{"compound": "BaMg2P2 (barium magnesium phosphide)", "space_group": "P-3m1, #164", "system": "temperature: 300, grain: 50, mass of: Ba, mass: 226.0", "method": "Boltzmann equation in PET-MAD, on a structure that the potential relaxed and DFT didn't, with Ba's mass set to 226", "mean LTC at 300 K and 50 nm grain size from BTE calculations with a machine-learned force field after changing the mass of one element [W/(m·K)]": 3.04}
{"compound": "HgAs2O6", "space_group": "P-31m, #162", "system": "temperature: 300, grain: 50, mass of: Hg, mass: 24.0", "method": "Boltzmann equation in PET-MAD, on a structure that the potential relaxed and DFT didn't, with Hg's mass set to 24", "mean LTC at 300 K and 50 nm grain size from BTE calculations with a machine-learned force field after changing the mass of one element [W/(m·K)]": 8.07}